{"compound": "amorphous InGaZnO4 of low density (5.24 g/cm³)", "system": "O atom (bonded to 2 In, 1 Ga and 1 Zn; 2.93 Å from the defect) at an O vacancy holding two H (charge +2; as one H on metal and a hydroxyl; the missing O was bonded to 2 Ga and 1 Zn; nearest metals Ga at 1.9 Å, Ga at 1.9 Å, Zn at 2.6 Å, In at 3.6 Å and Ga at 3.8 Å)", "method": "r2SCAN meta-GGA", "remark": "not checked against measurements; a learned potential made the glass; without the cell's charged background, about 0.2 eV higher per unit of positive charge; with the core hole its sign may differ", "O 1s BE shift (initial state only) vs. mean O BE of the defect-free film [eV]": 0.38, "ΔEB(O 1s, initial state) with respect to the same site in the defect-free cell [eV]": -0.21}